DFT results

compound; space group; system; functional; remark; result
Co2PdTa4Se12; C2/m; r2SCAN structure, axes b < a < c; PBEsol + Boltzmann transport with a constant relaxation time; "the same calculation in r2SCAN missed its lab check on Hall coefficients for a constant mean free path; without dispersion, so weakly bound layers or chains may lie too far apart; its Fermi surface is small, so slight doping could change this greatly; may not be converged; so anisotropic that a polycrystal's value can lie far from the mean; numerically unsure, as it hardly conducts in one direction"; ordinary Hall effect (OHE) coefficient averaged over orientations at 295 K (weak field, negative for electrons) -198 ×10⁻¹⁰ m³/C
Mg3Pt; P6_3cm, hexagonal; r2SCAN structure; LAK + Boltzmann transport with a constant mean free path; "the same calculation in r2SCAN missed its lab check; may not be converged"; "initial slope dρ_H/dB of the ordinary Hall resistivity for B ∥ a at 295 K (negative if electron-like) 0.544 ×10⁻¹⁰ m³/C; ordinary part of the weak-field Hall coefficient at 295 K for H//c (RH < 0 if electron-like) 0.050 ×10⁻¹⁰ m³/C; ordinary Hall effect (OHE) coefficient averaged over orientations at 295 K (weak field, negative for electrons) 0.379 ×10⁻¹⁰ m³/C"
CaCuSn; Imm2; r2SCAN structure, axes a < c < b; PBEsol + Boltzmann transport with a constant relaxation time; "the same calculation in r2SCAN missed its lab check on Hall coefficients for a constant mean free path; so anisotropic that a polycrystal's value can lie far from the mean"; "initial slope dρ_H/dB of the ordinary Hall resistivity for B ∥ a at 295 K (negative if electron-like) 3.67 ×10⁻¹⁰ m³/C; ordinary RH at 295 K (H ∥ b, low-field limit, negative if electron-like) 13.4 ×10⁻¹⁰ m³/C; ordinary part of the weak-field Hall coefficient at 295 K for H//c (RH < 0 if electron-like) 5.92 ×10⁻¹⁰ m³/C; ordinary Hall effect (OHE) coefficient averaged over orientations at 295 K (weak field, negative for electrons) 7.67 ×10⁻¹⁰ m³/C"
Nb7B4C4; Immm, orthorhombic; r2SCAN structure, axes a < b < c; r²SCAN with spin–orbit coupling + Boltzmann transport with a constant mean free path; "the same calculation in r2SCAN missed its lab check; so anisotropic that a polycrystal's value can lie far from the mean"; "initial slope dρ_H/dB of the ordinary Hall resistivity for B ∥ a at 295 K (negative if electron-like) -6.27 ×10⁻¹⁰ m³/C; ordinary RH at 295 K (H ∥ b, low-field limit, negative if electron-like) -7.21 ×10⁻¹⁰ m³/C; ordinary part of the weak-field Hall coefficient at 295 K for H//c (RH < 0 if electron-like) -2.75 ×10⁻¹⁰ m³/C; ordinary Hall effect (OHE) coefficient averaged over orientations at 295 K (weak field, negative for electrons) -5.41 ×10⁻¹⁰ m³/C"
Mg2Pd; Fd-3m, cubic; r2SCAN structure; r²SCAN with spin–orbit coupling + Boltzmann transport with a constant relaxation time; the same calculation in r2SCAN missed its lab check on Hall coefficients for a constant mean free path; 295 K ordinary Hall coeff. (low field, − for electrons, + for holes) -2.39 ×10⁻¹⁰ m³/C
vanadium diphosphide; C2/m, monoclinic; r2SCAN structure, axes b < c < a; LAK + Boltzmann transport with a constant mean free path; "the same calculation in r2SCAN missed its lab check; a component's sign depends on the scattering that is assumed"; ordinary Hall effect (OHE) coefficient averaged over orientations at 295 K (weak field, negative for electrons) -2.66 ×10⁻¹⁰ m³/C